First-principles data

PBEsol run on SrCaNI [R-3m] finished: atomic volume = 24.1 Å^3/atom
vdW-DF3-opt1 run on Sr2Mg2ZnCu3Si4 [Cm] finished: E_form = -0.31 eV atom⁻¹
r2SCAN+D3(BJ) run on TiNb3S4Se4 [P3m1], pressurized to 4.5 GPa finished: atomic volume = 19.3 Å^3/atom
LDA run on UCoP2 [P4/nmm], +1% uniaxial deformation along [001] (remark: doubtful) finished: atomic volume = 14.7 Å^3/atom
PBEsol run on CaSO4 (calcium sulphate) [I4_1/a] (remark: doubtful) finished: hole effective mass (harmonic mean over directions) = 4.919 m_0
r2SCAN+D4 run on NaHSe (sodium hydrogen selenide) [P4/nmm] finished: CBM effective mass = 0.40 m_0
PET-OMat-S (machine-learned potential) run on La6YSe8 [Fm-3m] finished: Voigt–Reuss–Hill shear modulus = 29.61 GPa, Hill Young's modulus EH = 75.88 GPa, elastic constant C11 = 139.3 GPa, elastic constant C12 = 17.18 GPa, elastic constant C44 = 17.39 GPa, polycrystalline Poisson's ratio ν (Hill average) = 0.281
PBEsol run on CrIr5 [Cmmm], spins parallel finished: lattice constant a = 3.795 angstrom, lattice constant b = 11.37 angstrom, lattice parameter c = 3.800 angstrom, mass density = 20.52 g cm⁻³, mean nearest-neighbor separation = 2.648 angstrom